r2SCAN+rVV10 on rescaled rev-vdW-DF2 geometries run on B substituting for one Rh atom at a depth of 1.8 Å in Rh(100), B relaxes off the site (remark: the same calculation in rev-vdW-DF2 missed its lab check on pure metals) finished: B-on-Rh defect formation energy E_f (chemical potentials: gas-phase BH3 − 3/2 H2 for B, elemental solid for Rh) = -0.84 eV, E_segr from a like site at 3.7 Å depth to this site (negative if exothermic) = -1.07 eV
BEEF-vdW on rescaled rev-vdW-DF2 geometries run on W in place of one Ru atom 0.2 Å below the Ru/Si-terminated CsCl-type RuSi(110) surface (remark: the same calculation in rev-vdW-DF2 missed its lab check on pure metals) finished: W_Ru defect formation energy with chemical potentials from solid W and solid Ru = 1.72 eV, E_segr from a like site at 4.2 Å depth to this site (negative if exothermic) = -0.07 eV
rev-vdW-DF2 run on NiSi(010) surface (Ni/Si-terminated) containing one Si_Ni defect at a depth of 0.1 Å, axes b < a < c (remark: this method missed its lab check on pure metals) finished: energy to replace one nickel atom with silicon, using solid silicon and ferromagnetic solid nickel as reservoirs = 0.78 eV, E_segr from a like site at 5.0 Å depth to this site (negative if exothermic) = -1.81 eV
BEEF-vdW on rescaled rev-vdW-DF2 geometries run on Ti_Rh in RhAl(110) (Al/Rh-terminated, site depth 2.3 Å) (remark: the same calculation in rev-vdW-DF2 missed its lab check on pure metals) finished: Ti_Rh defect formation energy with chemical potentials from solid Ti and solid Rh = 1.58 eV, E_segr from a like site at 4.3 Å depth to this site (negative if exothermic) = -0.78 eV
r2SCAN+rVV10 on rescaled rev-vdW-DF2 geometries run on stepped Ru(10-15) with one top-plane Ru atom replaced by Sn (remark: the same calculation in rev-vdW-DF2 missed its lab check on pure metals) finished: substitutional energy of Sn at the Ru site (reference states: crystalline α-Sn and Ru) = -2.49 eV, E_segr from a like site at 3.9 Å depth to this site (negative if exothermic) = -3.05 eV
BEEF-vdW on rescaled rev-vdW-DF2 geometries run on IrSi(011) slab with one Zn atom substituted at the Ir site 3.5 Å below its Si-terminated surface, axes b < a < c (remark: the same calculation in rev-vdW-DF2 missed its lab check on pure metals; a whole plane shifted sideways, so it may depend on the slab's size) finished: Zn_Ir defect formation energy with chemical potentials from solid Zn and solid Ir = 1.07 eV
BEEF-vdW on rescaled rev-vdW-DF2 geometries run on one Ag atom filling a single Si vacancy in the top atomic layer of the Si-terminated (110) facet of Mo3Si (remark: the same calculation in rev-vdW-DF2 missed its lab check on pure metals) finished: Ag_Si defect formation energy with chemical potentials from solid Ag and solid Si = 1.64 eV, E_segr from a like site at 3.2 Å depth to this site (negative if exothermic) = -1.14 eV
rev-vdW-DF2 run on substitutional P at the W site 1.2 Å below the Si-terminated (112) surface of tetragonal WSi2, P relaxes off the site (remark: this method missed its lab check on pure metals) finished: P-on-W defect formation energy E_f (chemical potentials: gas-phase PH3 − 3/2 H2 for P, elemental solid for W) = 1.45 eV, E_segr from a like site at 5.1 Å depth to this site (negative if exothermic) = -2.09 eV